Calculations on gaseous SbCl2(OSiMe3) (name: dichloro(trimethylsiloxo)antimony) with PBE0-D3(BJ)//ωB97X-D3(BJ) (remark: not checked against measurements) yield a vertical ionization energy of 9.75 eV, an adiabatic ionization energy of 9.06 eV, an adiabatic electron affinity of 1.58 eV and an anion vertical detachment energy of 3.20 eV.
Calculations on an ordered monolayer of the carboxylic acid C9H18O2 (R-COOH → RCOO* + ½ H2, R = octyl) on clean nickel (111) surface (5.5 molecules per nm², 2 per cell) with r²SCAN+rVV10 on rev-vdW-DF2 geometries (remark: not checked against measurements) yield a reaction energy per molecule (from the uncoated surface and the gas, negative if favourable) of -1.76 eV and a work function of the uncoated surface of 5.02 eV.
With r²SCAN+rVV10, we obtain for a 3-atom Mn cluster on Ru(0001), with a full layer of H in fcc hollows (lowest flat-lying form) a shortest Mn-Mn distance within the cluster of 2.62 Å, a shortest distance to a surface H atom of 1.96 Å, a net Bader charge on the cluster of 1.75 e, a net Hirshfeld spin moment on the cluster of 4.2 μB and an adhesion energy against the free cluster frozen in this shape (positive if bound) of 6.90 eV.
Calculations on the second intermediate in the aqueous cleavage of the Ge-Ge bond of Ge(GeH3)(OH)2-GeH3 (a cluster model of germanium) by F⁻ (6 further explicit waters, etchant at 1 mol/L, associative path; at this point: with the bond broken and a new group on the center) with B3LYP-D4/C-PCM yield a Ge-Ge distance (bond to the leaving group) of 4.171 Å, a Ge-F distance (new bond) of 1.802 Å and an angle between the new bond and the bond to the leaving group of 117 degrees.
With r²SCAN+rVV10, we obtain for tetragonal (P42/nmc) HfO2 with Sc on 3.12% of the cation sites and V on 3.12% of the cation sites (stress-free, one quasi-random Hf30ScVO64 cell) (remark: not checked against measurements) a shortest edge of the pseudocubic cell of 5.047 Å, a middle edge of the pseudocubic cell of 5.049 Å and a longest edge of the pseudocubic cell of 5.179 Å.
With r²SCAN+rVV10, we obtain for the etch step (*Ge)2(*SiH)Ge• + SF4(g) → (*Ge)2(*SiH)GeF + SF3(g) (the dangling bond taking F from SF4) on H-covered Si0.5Ge0.5(100) surface (2×1, 1 H on each dimer atom) (1.22 nm² cell) (remark: one random arrangement of the alloy) a Ge-F distance at the transition state (a bond that the reaction forms) of 2.27 Å, a F-S distance at the transition state (a bond that the reaction breaks) of 1.90 Å and a lower bound on the transition state's imaginary frequency of 271 cm-1.
Calculations on the gas-phase reaction Zr(CH3O)2Cl2 + CH3OH → Zr(CH3O)3Cl + HCl with transition-state theory with Eckart tunneling on r²SCAN-D4//ωB97X-D3(BJ) (remark: the same calculation in ωB97M-V missed its lab check on rates) yield a log10 of the rate constant in cm³ molecule⁻¹ s⁻¹ (100 °C, high-pressure limit) of -15.3, a log10 of the rate constant in cm³ molecule⁻¹ s⁻¹ (200 °C, high-pressure limit) of -15.1, a log10 of the rate constant in cm³ molecule⁻¹ s⁻¹ (300 °C, high-pressure limit) of -15.0 and a log10 of the rate constant in cm³ molecule⁻¹ s⁻¹ (400 °C, high-pressure limit) of -14.9.
Calculations on a single Mn adatom on Cu(111) under 3% of biaxial compression with r²SCAN+rVV10 (remark: this method missed its lab check on metal adatoms) yield an adsorption energy from the free atom (negative if bound) of -2.635 eV.
Calculations on the reaction Si-O + CH3OH → Si-OCH3 + H-O of one molecule with one Si-O bond in amorphous La2Si2O7 (at one 1.66 Å bond picked as typical, with the attacked Si bonded to 4 O, and the leaving O to 2 Si at an angle of 118° to the bond) with rev-vdW-DF2 on r²SCAN+rVV10 geometries (remark: barely checked against measurements; a learned potential made the glass; other bonds change too; probably about 0.2 eV too low, to judge by coupled cluster on molecules; the search is unsure in glasses with a metal) yield a transition-state energy (relative to the free gas and the empty glass) of 2.63 eV.
With DFT-r2SCAN, we obtain for interstitial S diffusion in cubic CaF2 (path: the lowest for long-range travel, charge +2) (remark: a rival form or path lies close; not checked against measurements) a lowest principal value of the saddle's elastic dipole less the ground state's orientation average (positive if it expands the crystal) of -2.3 eV, a middle principal value of the saddle's elastic dipole less the ground state's orientation average (positive if it expands the crystal) of 0.8 eV and a highest principal value of the saddle's elastic dipole less the ground state's orientation average (positive if it expands the crystal) of 8.8 eV.
Calculations on GaN in the flat-layer P6_3/mmc-type hexagonal structure (planarity imposed), with Mg on 8.33% and Hf on 8.33% of cation sites (clamped to the wurtzite phase's (0001) plane at -2% biaxial strain, one quasi-random Ga40Mg4Hf4N48 cell) with r²SCAN+rVV10 yield a volume per cation site of 22.50 Å³, a c/a ratio of 1.641 and a mean in-plane stress (positive if tensile) of -28.7 GPa.
Calculations on an In atom (bonded to 6 O; to 5 O without the defect; 2.54 Å from the defect) at an O vacancy (charge +2; the missing O was bonded to 3 In; nearest metals In at 1.8 Å, In at 2.1 Å, In at 2.5 Å, In at 3.3 Å and Ga at 3.3 Å) in non-crystalline In-Ga oxide of metal composition In:Ga = 2:1 with LAK on r²SCAN geometries (remark: such values missed their lab check, which had only other elements; a learned potential made the glass; includes a lasting rearrangement of the glass) yield a quadrupole coupling C_Q of ¹¹⁵In of 126 MHz.
Calculations on the gas-phase reaction between Si(CH3)4 and CF3 yielding Si(CH2)(CH3)3 and CHF3 by abstraction with transition-state theory with Eckart tunneling on ωB97M-V//ωB97X-D3(BJ) yield a log10 of the reaction probability per collision (100 °C, high-pressure limit) of -7.5, a log10 of the reaction probability per collision (200 °C, high-pressure limit) of -6.9, a log10 of the reaction probability per collision (300 °C, high-pressure limit) of -6.4 and a log10 of the reaction probability per collision (400 °C, high-pressure limit) of -6.1.
With DFT-r2SCAN, we obtain for a Ga atom (bonded to 5 O; 3.36 Å from the defect) at an O vacancy holding two H (charge 0; as two H on metals; the missing O was bonded to 2 In and 1 Ga; nearest metals In at 1.8 Å, Ga at 2.0 Å, In at 2.9 Å, Zn at 3.1 Å and In at 3.3 Å) in a-InGaZnO (In:Ga:Zn = 3:1:1) (remark: such values missed their lab check; a learned potential made the glass; includes a lasting rearrangement of the glass) a quadrupole coupling C_Q of ⁷¹Ga of -17.6 MHz and a field-gradient asymmetry η of 0.09.
With DFT-r2SCAN, we obtain for a free-standing 0.63 nm diameter [0001] nanowire of Pd2Al3 (space group P-3m1) (10 atoms per repeat, as Al6Pd4, 300 K, current along the wire) (remark: not checked against measurements) a ballistic conductance (Fermi level shifted by -0.2 eV) of 3.57 G₀, a ballistic conductance (Fermi level shifted by -0.1 eV) of 0.522 G₀, a ballistic conductance (Fermi level shifted by +0.1 eV) of 0.182 G₀ and a ballistic conductance (Fermi level shifted by +0.2 eV) of 0.916 G₀.
Calculations on the band of the wag of NH2 bonded to Hf (2 modes per cell) at the reacting site before the step N-H* + N-Hf(NH2)3* → (N)2Hf(NH2)2* + NH3 (earlier: HfCl4 binds at N-H and loses Cl as HCl, then NH3 replaces the grafted group's Cl with NH2, releasing HCl (three times)) on β-Si3N4(0001) covered with NH2 (6.0 nm⁻²) and NH (6.0 nm⁻²) (1.5 nm² cell) with DFT-PBEsol (remark: not checked against measurements; less sure, as it couples to atoms that were held; rough, from few k-points) yield an infrared intensity (per cell, summed over both in-plane directions) of 280 km/mol.
With rev-vdW-DF2, we obtain for the reaction N2H4* → 2 NH2* on Ir(111) precovered with 3.1 acac per nm² (1.61 nm² cell, acac: acetylacetonate) (remark: this method missed its lab check on clean surfaces' barriers; the layer has a lower arrangement that the search missed; the search may have missed a lower arrangement of the layer; any barrier to entering the layer is left out) an energy of the transition state relative to the gas-phase reactant of -1.01 eV.
Calculations on Ca on Si's site in Ti5Si3 (space group P63/mcm) with DFT-r2SCAN (remark: not checked against measurements) yield a solution energy (against bulk Ca and bulk Si) of 6.26 eV.
With DFT-r2SCAN, we obtain for grain boundary diffusion of Sb along the Σ5 (310)[001] symmetric tilt grain boundary in fcc Rh (remark: this method missed its lab check) an energy of the substitutional Sb above the most stable state of Sb there of 0.00 eV, an energy of the pair of substitutional Sb and a vacancy on Rh sites above the most stable state of Sb there of 0.78 eV and an energy of the Sb interstitial or interstitialcy above the most stable state of Sb there of 1.09 eV.
With DFT-PBEsol, we obtain for a single Ir adatom at a B step (with a triangular microfacet) of Mg(0001) (remark: the adatom is metastable, as it's lower once it enters or rearranges the surface) an energy at the step's foot relative to the terrace of -1.499 eV.
With scalar-relativistic PBE0, we obtain for a pair of neutral Re and Ir atoms in vacuum (lowest electronic state found, relative to the separate atoms) (remark: not checked against measurements; lacks spin-orbit coupling, which matters here) an interaction energy (1.1 Å apart) of 176.3 eV, an interaction energy (1.2 Å apart) of 105.9 eV, an interaction energy (1.3 Å apart) of 62.92 eV, an interaction energy (1.4 Å apart) of 36.14 eV, an interaction energy (1.5 Å apart) of 19.72 eV and an interaction energy (1.6 Å apart) of 9.742 eV.
Calculations on gaseous ZrPh(OMe)3 (name: trimethoxo(phenyl)zirconium) with G0W0@ωB97X-D3(BJ)//ωB97X-D3(BJ) (remark: not checked against measurements) yield a binding energy of occupied level 19 (counted from the highest, with levels of like energy grouped) of 22.8 eV, a binding energy of occupied level 20 (counted from the highest, with levels of like energy grouped) of 25.7 eV, a binding energy of occupied level 21 (counted from the highest, with levels of like energy grouped) of 29.9 eV and a binding energy of occupied level 22 (counted from the highest, with levels of like energy grouped) of 36.9 eV.
With HSE06 on r²SCAN geometries, we obtain for an O atom (bonded to 1 In, 1 Ga and 2 Zn; 2.40 Å from the defect) at an O vacancy holding one H (charge -1; as H on metal; the missing O was bonded to 1 Ga and 2 Zn; nearest metals Zn at 1.6 Å, Ga at 1.6 Å, Zn at 2.6 Å, Zn at 2.7 Å and Zn at 3.4 Å) in a-InGaZnO (In:Ga:Zn = 2:1:1) (remark: such values missed their lab check; a learned potential made the glass; it may ionize in a larger cell; metals trap two of the electrons, and in HSE06 such forms are almost never as stable as charge +1) a quadrupole coupling C_Q of ¹⁷O of -2.86 MHz.
With HISS, we obtain for a La_Zr center in baddeleyite (ZrO2) (net spin 1 μB at charge 0 and 0 μB at charge -1) (remark: the same atoms are lower as another defect; the host also self-traps holes; such barriers missed their lab check, and real ones can be far lower) a classical capture barrier from the configuration-coordinate curves (hole capture at charge -1) of 0.01 eV and a Marcus capture barrier (hole capture at charge -1) of 0.02 eV.